First-principles data

According to HSE06 hybrid DFT, Ba$_{16}$Sr$_{7}$PtU$_{8}$O$_{48}$ in I4/mmm has a ΔH$_{f}$ of -3.07 eV per atom.
At the r2SCAN meta-GGA level, WTcIr$_{2}$ in Cmcm shows a spin polarization of the current (negative for minority spin) of 0.00 %, a minimum plasma frequency over all directions of 4.51 eV, a largest principal plasma frequency of 6.19 eV, a product of bulk resistivity and electron mean free path of 10.7 10⁻¹⁶ Ω m², a ρ$_{0λ}$ along the optimal transport axis of 7.9 10⁻¹⁶ Ω m² and a ρ$_{0λ}$ along the worst transport axis of 13.2 10⁻¹⁶ Ω m².
According to r2SCAN meta-GGA, the $\mathrm{H_{i}}$ defect in tungsten dinitride (WN$_{2}$) in P$\bar{6}$m2 has a lattice volume expansion due to a single hydrogen interstitial of 7.5 Å3 and a change in total cell magnetisation on addition of one hydrogen atom of 0.86 μB.
According to r²SCAN+rVV10, Cu3NiTe8 in P-3m1 has a crystal elongation from the Wulff construction of 1.
According to r2SCAN meta-GGA, the (310) body-centered cubic vanadium surface has a surface energy σ of 2.69 J/m². Measurements on V (bcc, Im-3m) find a mean surface energy of 2.5 J/m².
According to r²SCAN+rVV10, Mn$_{2}$AlN$_{3}$ in P3m1 has a ΔH$_{f}$ of -0.84 eV per atom.
According to r2SCAN meta-GGA, Ag$_{7}$V$_{8}$O$_{24}$ in P1 has a ΔH$_{f}$ of -1.87 eV per atom.
According to r2SCAN meta-GGA, Al$_{7}$BN$_{8}$ in Cm has a shear modulus μ of 139 GPa and an elastic modulus (E) of 344 GPa.
At the r2SCAN meta-GGA level, the (111) Sc$_{2}$W$_{5}$B$_{7}$ surface in Cmcm shows a work function φ of 4.40 eV.
According to r2SCAN meta-GGA, TaW$_{3}$ in C2/m has a bulk elastic modulus of 290 GPa.
At the r2SCAN meta-GGA level, La$_{3}$Cu$_{3}$Bi$_{4}$ in I$\bar{4}$3d shows a magnetic moment per atom of 0.00 μB per atom.
At the r2SCAN meta-GGA level, Hf$_{4}$Pt$_{2}$In$_{5}$ in P2/m shows a bulk elastic modulus of 104 GPa.